First-principles data

formula & space group & system & method & remark & result \\
\hline
CaZn2Al2 & Cmme & Ge substituting for Al (5-fold site), 1 in 12 & r2SCAN & - & a-axis lattice constant 5.888 angstrom; lattice parameter b 5.900 angstrom; unit cell dimension c 11.03 angstrom; average distance from the dopant site to its 5 nearest neighbors 2.539 angstrom; relative change in mean atomic volume -0.386 % \\
MnFeSn4 & I422 & Cd substituting for Mn, 1 in 4 & r2SCAN & - & a-axis lattice constant 6.815 angstrom; unit cell dimension c 5.407 angstrom; average distance from the dopant site to its 10 nearest neighbors 2.975 angstrom; relative change in mean atomic volume 4.129 % \\
monoclinic ordered In0.125Ga0.875P0.625As0.375 & Pm, No. 6 & - & r2SCAN & - & a-axis lattice constant 6.843 angstrom; lattice parameter b 3.952 angstrom; unit cell dimension c 13.11 angstrom \\
orthorhombic ordered In0.25Ga0.25Al0.5Sb & Amm2, No. 38 & - & r2SCAN & - & a-axis lattice constant 4.427 angstrom; lattice parameter b 8.865 angstrom; unit cell dimension c 24.96 angstrom \\
V5Mo4 & I4/mmm & - & r2SCAN & - & a-axis lattice constant 9.154 angstrom; unit cell dimension c 3.053 angstrom \\
LiNbO3-type ZnGeO3 & R3c, No. 161 & Rh_Ge, dopant: Rh, 12.5% & r2SCAN & - & a-axis lattice constant 5.034 angstrom; unit cell dimension c 13.12 angstrom; average distance from the dopant site to its 6 nearest neighbors 1.993 angstrom; relative change in mean atomic volume 1.257 % \\
orthorhombic Al3As2Sb & Pmn21, No. 31 & Zn_Al (next to 4 As), dopant: Zn, 4.17% & r2SCAN & - & a-axis lattice constant 4.111 angstrom; lattice parameter b 12.43 angstrom; unit cell dimension c 5.839 angstrom; average distance from the dopant site to its 4 nearest neighbors 2.483 angstrom; relative change in mean atomic volume -0.238 % \\
monoclinic Ni3Mg2O8 & C2/m, No. 12 & S_O (next to 1 Mg and 2 Ni), 1-in-16 replacement & r2SCAN & - & a-axis lattice constant 9.607 angstrom; lattice parameter b 5.728 angstrom; unit cell dimension c 4.827 angstrom; average distance from the dopant site to its 3 nearest neighbors 1.983 angstrom; relative change in mean atomic volume 3.399 % \\
rhombohedral CrScSr3O6 & R-3c, No. 167 & Ba_Sr, dopant: Ba, 16.7% & HSE06 & not the ground state & a-axis lattice constant 9.781 angstrom; unit cell dimension c 10.94 angstrom; average distance from the dopant site to its 8 nearest neighbors 2.710 angstrom; relative change in mean atomic volume 2.376 % \\
tetragonal Zn4Ru & I4/m, No. 87 & - & r2SCAN & - & a-axis lattice constant 6.289 angstrom; unit cell dimension c 3.445 angstrom \\
HfZrN2 & P-6m2 & - & r2SCAN & - & a-axis lattice constant 3.164 angstrom; unit cell dimension c 5.460 angstrom \\
tetragonal Pd3La2MgAs4 & P-4m2, No. 115 & Ca_Mg, 1-in-4 replacement & r2SCAN & - & a-axis lattice constant 4.448 angstrom; unit cell dimension c 10.43 angstrom; average distance from the dopant site to its 4 nearest neighbors 2.787 angstrom; relative change in mean atomic volume 1.404 % \\
monoclinic ordered In0.5Ga0.5N & Pm, No. 6 & - & r2SCAN & - & a-axis lattice constant 5.822 angstrom; lattice parameter b 3.350 angstrom; unit cell dimension c 8.261 angstrom \\
hexagonal SnCu3 & P63/mmc, No. 194 & - & r2SCAN & - & a-axis lattice constant 5.520 angstrom; unit cell dimension c 4.259 angstrom \\
β-HgS & F-43m, No. 216 & Pb_Hg, dopant: Pb, 3.7% & r2SCAN & - & a-axis lattice constant 5.952 angstrom; average distance from the dopant site to its 4 nearest neighbors 2.776 angstrom; relative change in mean atomic volume 1.196 % \\
monoclinic Hf15B3C2N10 & Cm, No. 8 & dopants far apart & r2SCAN & - & a-axis lattice constant 10.30 angstrom; lattice parameter b 13.74 angstrom; unit cell dimension c 7.283 angstrom; shortest C–C distance 4.597 angstrom \\
orthorhombic ZnMnF4 & Pnc2, No. 30 & - & HSE06 & not the ground state & a-axis lattice constant 5.283 angstrom; lattice parameter b 4.844 angstrom; unit cell dimension c 5.778 angstrom \\
LaF3 & P-3c1 & Se substituting for F (next to 8 F and 4 La), 1 in 18 & HSE06 & - & a-axis lattice constant 7.420 angstrom; unit cell dimension c 7.648 angstrom; average distance from the dopant site to its 12 nearest neighbors 2.990 angstrom; relative change in mean atomic volume 7.229 % \\
RuAgSn4 & Fmmm & Ge substituting for Sn, 1 in 16 & r2SCAN & - & a-axis lattice constant 9.432 angstrom; lattice parameter b 9.421 angstrom; unit cell dimension c 11.43 angstrom; average distance from the dopant site to its 13 nearest neighbors 3.146 angstrom; relative change in mean atomic volume -1.116 % \\
hexagonal ScLuLa2O6 & P-6m2, No. 187 & F_O (next to 3 Lu), 1-in-24 replacement & HSE06 & - & a-axis lattice constant 3.806 angstrom; unit cell dimension c 12.50 angstrom; average distance from the dopant site to its 3 nearest neighbors 2.401 angstrom; relative change in mean atomic volume 0.690 % \\
rhombohedral PdMnTe & R3m, No. 160 & Mg_Mn, 1-in-8 replacement & PBEsol & - & a-axis lattice constant 4.399 angstrom; unit cell dimension c 10.83 angstrom; average distance from the dopant site to its 4 nearest neighbors 2.712 angstrom; relative change in mean atomic volume 0.655 % \\
monoclinic ordered CdS0.75Se0.25 & Pm, No. 6 & - & HSE06 & - & a-axis lattice constant 6.853 angstrom; lattice parameter b 4.212 angstrom; unit cell dimension c 7.299 angstrom \\
tetragonal BiBaLi & P4/nmm, No. 129 & - & r2SCAN & - & a-axis lattice constant 5.049 angstrom; unit cell dimension c 7.730 angstrom \\
hexagonal Ni2Ge & P63/mmc, No. 194 & Ta_Ge, 1-in-12 replacement & r2SCAN & - & a-axis lattice constant 4.005 angstrom; unit cell dimension c 5.026 angstrom; average distance from the dopant site to its 11 nearest neighbors 2.544 angstrom; relative change in mean atomic volume 1.127 % \\
zircon VScO4 & - & C_O, 1-in-24 replacement & r2SCAN & - & a-axis lattice constant 6.818 angstrom; unit cell dimension c 6.172 angstrom; mean dopant–nearest-neighbour distance 1.857 angstrom; relative change in mean atomic volume 1.258 % \\
monoclinic NpLi2Na2O5 & Cm, No. 8 & - & PBEsol & - & a-axis lattice constant 10.06 angstrom; lattice parameter b 4.487 angstrom; unit cell dimension c 7.124 angstrom \\
CuAl2Se3I & Cm & Cd substituting for Cu, 16.7% Cd & r2SCAN & - & a-axis lattice constant 13.19 angstrom; lattice parameter b 3.972 angstrom; unit cell dimension c 7.029 angstrom; average distance from the dopant site to its 4 nearest neighbors 2.689 angstrom; relative change in mean atomic volume 2.106 % \\
tetragonal Cr3Mo4 & I4/mmm, No. 139 & - & r2SCAN & - & a-axis lattice constant 3.032 angstrom; unit cell dimension c 21.17 angstrom \\
L12 Co3Ta & Pm-3m, No. 221 & Cr_Co, 1-in-24 replacement & PBEsol & - & a-axis lattice constant 3.598 angstrom; average distance from the dopant site to its 12 nearest neighbors 2.561 angstrom; relative change in mean atomic volume 0.761 % \\
hexagonal Al5InCaBa4 & P-6m2, No. 187 & Hg_Al (4-fold site), 1-in-20 replacement & r2SCAN & - & a-axis lattice constant 6.057 angstrom; unit cell dimension c 10.90 angstrom; average distance from the dopant site to its 4 nearest neighbors 2.758 angstrom; relative change in mean atomic volume 0.693 % \\
tetragonal InNbMg2 & P4/mmm, No. 123 & Zn_In, 1-in-8 replacement & r2SCAN & - & a-axis lattice constant 4.217 angstrom; unit cell dimension c 4.354 angstrom; average distance from the dopant site to its 12 nearest neighbors 2.972 angstrom; relative change in mean atomic volume -1.192 % \\
triclinic Ga5In2Sb7 & P1, No. 1 & Si_In, 1-in-4 replacement & PBEsol & - & a-axis lattice constant 6.213 angstrom; lattice parameter b 7.634 angstrom; unit cell dimension c 9.825 angstrom; average distance from the dopant site to its 4 nearest neighbors 2.634 angstrom; relative change in mean atomic volume -0.888 % \\